Task: estimate the BEEF-vdW result for monoclinic InGaTe2S (Cm, no. 8).
Answer: calculated band gap 0.24 eV